compound & space group & case & method & remark & result \\
\hline
GaCo$_{2}$Ir & F$\bar{4}$3m, no. 216 & (110) facet, 6.2-Å-thick slab & PBEsol+DMFT & - & theoretical energy gap 0.0 eV \\
SrPo & Fm-3m & - & r2SCAN+SOC & - & theoretical minimum direct energy gap 1.596 eV \\
CrIn$_{2}$TeO$_{8}$ & Cmmm, no. 65 & - & r2SCAN & - & cell parameter a 6.569 Å; lattice parameter b 6.861 Å; unit-cell edge length c 6.245 Å \\
CoNbSi & P4/nmm, no. 129 & $\mathrm{In_{Si}}$ defect, 1/8 substitution & r2SCAN & - & cell parameter a 3.637 Å; unit-cell edge length c 6.245 Å; doped-site bond distance d$_{avg}$, averaged over the 4 nearest neighbours 2.493 Å; volumetric strain based on volume per atom 3.114 % \\
InLaSr & - & (10-10) film, with a thickness of about 10 Å & PBEsol & - & electron work function 3.2 eV \\
Nb$_{4}$BSi & P4/mcc, no. 124 & - & MGGAC & - & density of states within about 0.4 eV of the Fermi energy 0.451 states/eV per atom \\
Ag3Cu & P4/nmm & - & EAM (force field) & without LO-TO splitting & maximum zone-center phonon frequency (no LO-TO splitting) 222 1/cm \\
Zn$_{2}$NiSc$_{3}$ & Cmmm, no. 65 & (010) facet, 13.7-Å-thick slab & PBEsol & doubtful & density of states within about 0.2 eV of the Fermi energy 0.790 states/eV per atom \\
Sn$_{5}$O$_{6}$ & P2$_{1}$/c, no. 14 & $\mathrm{N_{O}}$ defect (site 2 of 3), 1/24 substitution & r2SCAN+rVV10 & - & cell parameter a 13.25 Å; lattice parameter b 4.807 Å; unit-cell edge length c 5.844 Å; doped-site bond distance d$_{avg}$, averaged over the 3 nearest neighbours 2.042 Å; volumetric strain based on volume per atom -1.612 % \\
CaFe2Si2 & Fmmm & - & PBEsol & - & density of states within about 0.4 eV of the Fermi energy 0.881 states/eV per atom; electron spin polarization in an energy window around E$_{F}$ -37.82 %; largest on-site spin moment 0.728 μB \\
Li4TeSeO8 & P2221 & - & SCAN & - & volume per atom 10 A^3/atom \\
GaPdLa & P31m, no. 157 & $\mathrm{Al_{Ga}}$ defect, 1/9 substitution & r2SCAN & - & cell parameter a 7.292 Å; unit-cell edge length c 4.242 Å; doped-site bond distance d$_{avg}$, averaged over the 6 nearest neighbours 2.774 Å; volumetric strain based on volume per atom 0.168 % \\
ScSbS$_{3}$ & C2/m, no. 12 & - & EV93 & - & reciprocal of the direction-averaged inverse hole effective mass 0.717 m_0 \\
In$_{3}$NiPt$_{2}$La$_{3}$ & P$\bar{6}$2m, no. 189 & (10$\bar{1}$0) facet, 19.7-Å-thick slab & OFR2 & doubtful: it includes the strain energy of another functional's geometry & surface formation energy 1.2 J/m^2 \\
Cu$_{2}$Ba$_{3}$Rb$_{2}$Sb$_{2}$S$_{10}$ & C2/m, no. 12 & $\mathrm{Sb_{S}}$ (q = 0) defect (next to 1 Cu and 1 S), calculated in a cell of 38 atoms & r2SCAN+D3(BJ)-ATM & - & theoretical largest gap near E$_{F}$ 0.637 eV; theoretical HOMO-LUMO gap 0.369 eV \\
Mo$_{4}$W$_{3}$Ta & Immm, no. 71 & (010) facet, 6.7-Å-thick slab & HISS & - & electron work function 4.8 eV \\